## 3C-SiC, Li-for-Si substitution, neutral charge state, spin magnetic moment 3 μB
r2SCAN meta-GGA results
displacement of Li from the lattice site: 0.01 Å